First-principles data

Hf0.5Zr0.5O2 (polar orthorhombic Pca2₁) doped with Sc on 6.25% of the cation sublattice and charge-balanced by vacancies on 1.56% of O sites (-3% biaxially strained (001) film, disorder represented by a single Hf15Zr15Sc2O63 SQS, concerted polarization flip along the tetragonal pathway) was studied in LDA (remark: the same calculation in r2SCAN+rVV10 missed its lab check; real films switch at far lower fields), where its intrinsic coercive field from the path's steepest slope (forward) equals 10.3 MV/cm and its intrinsic coercive field from the path's steepest slope (backward) equals 10.1 MV/cm.
Within GGA-PBEsol, HfO2 (polar orthorhombic Pca2₁) doped with Ni on 9.38% of the cation sublattice and charge-balanced by vacancies on 4.69% of O sites (cell relaxed to zero stress, single Hf29Ni3O61 SQS, all units switched together through Pbcm, oxygen penetrating the cation planes) (remark: the same calculation in r2SCAN+rVV10 missed its lab check; real films switch at far lower fields) is found to have an intrinsic coercive field from the path's steepest slope (forward) of 23.4 MV/cm and an intrinsic coercive field from the path's steepest slope (backward) of 9.6 MV/cm.